At the PBEsol ΔSCF on r²SCAN+rVV10 geometries level, a surface Ni atom (bonded to 6 Al and 3 Ni, and to S of the adsorbate; 0.1 Å below the adsorbate-free surface's top heavy atom) beside intact adsorbed SO2 on clean (110) surface of NiAl (coverage 1.08 × 10¹⁴ cm⁻²) (remark: its lab check passed, but had no case like this) shows a Ni 2p3/2 core-electron binding energy (CEBE) from EF on a scale anchored to one measured line of 853.00 eV and a binding energy offset of the nickel 2p3/2 photoemission peak from the substrate's own peak of 0.13 eV. According to r²SCAN ΔSCF on r²SCAN+rVV10 geometries, the pristine (010) facet of Pnma NiSi (smallest lattice constant b) (remark: its lab check passed, but had no case like this; the thin slab distorts; the surface is metastable, as it has a lower form; its calibration, in a metal, may not carry over) has a bulk Ni 2p3/2 binding energy (interior line, referenced to the Fermi level, calibrated to one measured line) of 853.74 eV.